Simulation summary

freestanding (-111)-oriented monoclinic ZrO2 (P21/c) thin film with a thickness of 6 cation layers, 2 H2O on each face, 2 Y_Zr + 1 V_O per 44 Å² cell, dopants mid-film
functional: r2SCAN+rVV10
remark: not checked against measurements; sensitive to the arrangement of H
magnitude of the change on doping in the vacuum-level step: 0.43 eV